{"formula": "Y4MgCr3O12", "sg": "P-1", "xc": "r²SCAN+U", "average Y Bader charge [e]": 2.24, "average Mg Bader charge [e]": 1.75, "average Cr Bader charge [e]": 1.92, "average O Bader charge [e]": -1.37}
{"formula": "MgCo4In", "sg": "F-43m", "xc": "DFT (r2SCAN)", "average Mg Bader charge [e]": 1.61, "average Co Bader charge [e]": -0.43, "average In Bader charge [e]": 0.12}
{"formula": "HfFe2Si2", "sg": "I4/mmm", "xc": "DFT (r2SCAN)", "average Hf Bader charge [e]": 1.63, "average Fe Bader charge [e]": 0.04, "average Si Bader charge [e]": -0.86}
{"formula": "Ti2ZnN MAX phase", "xc": "DFT (r2SCAN)", "average Ti Bader charge [e]": 1.44, "average Zn Bader charge [e]": -0.95, "average N Bader charge [e]": -1.93}
{"formula": "KAcSiS4", "sg": "P21/m", "xc": "r²SCAN+rVV10", "average K Bader charge [e]": 0.85, "average Ac Bader charge [e]": 2.10, "average Si Bader charge [e]": 2.70, "average S Bader charge [e]": -1.41}
{"formula": "MnCPH6Cl3", "sg": "P1", "xc": "r²SCAN+rVV10", "average Mn Bader charge [e]": 1.41, "average C Bader charge [e]": -0.79, "average P Bader charge [e]": 2.70, "average H Bader charge [e]": -0.18, "average Cl Bader charge [e]": -0.74}
{"formula": "MgCr2Te4", "sg": "Fd-3m", "xc": "r²SCAN+rVV10", "average Mg Bader charge [e]": 1.59, "average Cr Bader charge [e]": 1.06, "average Te Bader charge [e]": -0.93}
{"formula": "Cs3Tl2Br5Cl2", "sg": "I4/mmm", "xc": "r²SCAN+rVV10", "average Cs Bader charge [e]": 0.88, "average Tl Bader charge [e]": 0.91, "average Br Bader charge [e]": -0.59, "average Cl Bader charge [e]": -0.75}